Calculated properties

mTASK gives Mg$_3$VO$_4$ (space group P2/c) a largest on-site spin moment of 2.734 μB.

r2SCAN+D4 gives InGaZnO4 (space group Imma) an atomic volume of 11 Å³/atom.

HSE gives CuAu-ordered CuInTe2 (space group P-4m2) (remark: doubtful: it includes the strain energy of another functional's geometry) a formation energy of -0.4 eV per atom. Measurements on CuInTe2 (I-42d) find a formation enthalpy of -107.1 kJ/mol.

rev-vdW-DF2 gives InGaPSb (space group Pmm2) a computed electronic band gap of 0.0 eV.

r²SCAN predicts that GaAl$_5$PAs$_5$ (space group P3m1) (biaxial ε$_∥$ = -1.2%, (0001) plane) has a computed electronic band gap of 1.7 eV.

DD-r2SCANH gives GaAl$_3$P$_3$Sb (space group Pmm2) (keeping the GaAl$_3$P$_3$As lattice) a computed electronic band gap of 1.4 eV.

HSE predicts that BaLaS2F (space group P4/nmm) (+1% biaxial strain in the (100) plane, other dimensions held) has a computed minimum direct energy gap of 1.360 eV, an E$_{strained}$ − E$_{unstrained}$ of 1.979 meV/atom and a mean in-plane normal stress in the tension-positive convention of 1.190 GPa.

DD-PBE0 predicts that Cs2MoOBr5 (space group I4mm) has a magnetization M of 0.1 μB/atom.

vdW-DF2 predicts that BeZn3Se4 (space group Pm) has a computed electronic band gap of 1.1 eV.

HSE predicts that Ca$_2$Ag$_3$La (space group P4/mmm) (remark: doubtful: it includes the strain energy of another functional's geometry) has a formation energy of -0.3 eV per atom.

optB88-vdW gives La$_2$RhGe (space group Amm2) a formation energy of -0.8 eV per atom.

DFT-LDA gives AuInSb$_2$ (space group Pmm2) a formation energy of 0.1 eV per atom.

OFR2 predicts that L12 FePd$_3$ (biaxial ε$_∥$ = +3%, (110) plane) has an atomic volume of 15 Å³/atom.

r²SCAN gives ordered Si$_{0.5}$Ge$_{0.5}$O$_2$ (space group Cc) (+1.6% biaxial strain parallel to (001), zero out-of-plane strain) a minimum first-shell distance around Si of 1.619 Å.

MS2 gives CaMgIn$_2$ (space group Fm$\bar{3}$m) (remark: doubtful: it includes the strain energy of another functional's geometry) a formation energy of -0.3 eV per atom.

r²SCAN gives AlB$_2$N$_3$ (space group P3m1) (P = 10 GPa) a lowest ω$_{opt}$(Γ) (< 0 if imaginary) of 245.2 cm^-1, a κ$_l$,avg (300 K) of 151.0 W m⁻¹ K⁻¹, a lattice contribution to the thermal conductivity normal to the c axis at 300 K of 171.5 W m⁻¹ K⁻¹, a phonon thermal conductivity along the c-axis at 300 K of 109.9 W m⁻¹ K⁻¹ and an average lattice thermal conductivity of the isotopically pure crystal at 300 K of 164.0 W m⁻¹ K⁻¹.

optB86b-vdW predicts that Ba4SnSiSe8 (space group Pm) (remark: doubtful) has a m$_h$* (harmonic average over directions) of 0.433 m_0.

PET-OMat-S (machine-learned potential) gives Cs$_5$K$_3$S$_2$Se$_2$ (space group Cm) (+1.2% [100] uniaxial strain) an atomic volume of 45 Å³/atom.

SevenNet-0 (machine-learned potential) predicts that ThNF (space group R-3m) (+2.25% biaxial strain in the (0001) plane, other dimensions held) has an E$_{strained}$ − E$_{unstrained}$ of 15.04 meV/atom and a mean in-plane normal stress in the tension-positive convention of 6.436 GPa.

r²SCAN predicts that HgHf2Ti (space group P4/mmm) (on the lattice of MgHf2Ti) has a lowest ω$_{opt}$(Γ) (< 0 if imaginary) of 52.79 cm^-1.

r²SCAN predicts that Sc$_4$YN$_5$ (space group Immm) has an atomic volume of 12 Å³/atom.

HSE gives LaIrZn (space group P$\bar{6}$m2) (+2.4% [1$\bar{1}$00] uniaxial strain) a lowest ω$_{opt}$(Γ) (< 0 if imaginary) of 62.52 cm^-1.

HSE gives SrCdSi (space group I$\bar{4}$m2) an atomic volume of 27 Å³/atom.

SevenNet-l3i5 (machine-learned potential) gives Al$_3$GaS$_3$Se$_3$ (space group R3) a C$_{44}$ of 24.75 GPa, a VRH Poisson's ratio of 0.335, a polycrystalline P-wave velocity of 5.558 km/s, a speed of sound (shear waves, polycrystal) of 2.770 km/s and a Debye temperature Θ$_D$ from the average sound velocity of 343.3 K.

LDA+U predicts that ZnO$_2$ (space group Pa$\bar{3}$) (biaxial ε$_∥$ = +3%, (001) plane) has an E$_{strained}$ − E$_{unstrained}$ of 13.90 meV/atom and a mean in-plane normal stress in the tension-positive convention of 8.787 GPa.

r²SCAN gives MoPt3 (space group Pm-3m) (on the lattice of CrPt3) a computed electronic band gap of 0.0 eV.

HSE gives Ti$_4$Si$_3$Pt (space group Cmmm) (keeping the Ti$_4$Si$_3$Ge lattice) a D(E) averaged from about 0.2 eV below to about 0.2 eV above E$_F$ of 0.612 states/eV per atom.

PET-MAD-S 1.6 (machine-learned potential) predicts that NbRuIr2 (space group P4/mmm) has a lowest ω$_{opt}$(Γ) (< 0 if imaginary) of 114.1 cm^-1.

PET-OMat-S (machine-learned potential) predicts that Rb2Na2STe (space group P4mm) has a C$_{44}$ of 9.12 GPa, a VRH Poisson's ratio of 0.271, a polycrystalline P-wave velocity of 3.142 km/s, a speed of sound (shear waves, polycrystal) of 1.762 km/s and a Debye temperature Θ$_D$ from the average sound velocity of 181.1 K.

r²SCAN gives wurtzite MgTe (space group P63mc) (at 2 GPa) a unit-cell parameter a of 4.500 Å, a unit cell dimension c of 7.334 Å, a density of 3.922 g/cc, an average nearest-neighbour interatomic distance of 2.753 Å, a minimum first-shell distance around Te of 2.753 Å and a distance from tellurium to the furthest atom in its first coordination sphere of 2.758 Å. As measured, MgTe (wurtzite, P63mc) at ambient pressure has a = 4.53, c = 7.406 Å (300 K) and a density of 3.86 g/cm³ (calculated density).

HSE predicts that Ge$_3$Sn$_2$Se$_4$Te (space group R3m) has a computed minimum direct energy gap of 0.659 eV.

r²SCAN predicts that Cd2AsCl (space group I-42d) has a formation energy of -0.6 eV per atom.